Simulation summary

| compound | space group | functional | G [GPa] | elastic modulus [GPa] |
|---|---|---|---|---|
| Mg₈Sn | Cmcm, no. 63 | r²SCAN | 16 | 42 |
| Bi4Se3S3 | Pmc21 | r2SCAN+rVV10 | 17 | 44 |
| Pt₃Si₂Tm | C2/m, no. 12 | r²SCAN | 64 | 171 |
| IrB₂ (iridium diboride) | Pmmn, no. 59 | PBEsol | 108 | 289 |
| BeCd₃S₄ | I4̄2m, no. 121 | r2SCAN+rVV10 | 24 | 64 |
| HfO₃Tl₂ | P2₁/m, no. 11 | r2SCAN+rVV10 | 16 | 43 |
| InMg₃ | P6₃/mmc, no. 194 | r2SCAN+rVV10 | 16 | 42 |
| Mg₂N₃V | Cc, no. 9 | r²SCAN | 109 | 261 |
| BCa₂FN₂ | Pnma, no. 62 | r²SCAN | 31 | 84 |
| CaO₈V₂Zr | C2/c, no. 15 | r2SCAN+rVV10 | 49 | 131 |
| NiP₂W | P6₃/mmc, no. 194 | r²SCAN | 122 | 306 |
| O₄₈Pb₁₅RuZr₁₆ | P1, no. 1 | r²SCAN | 60 | 153 |